DFT results

Task: estimate the BEEF-vdW result for Pt_{Ir} in Ir2La2Ni (C2/m) (1 in 12).
Answer: D(E) averaged from about 0.4 eV below to about 0.4 eV above E_F 0.674 states/eV per atom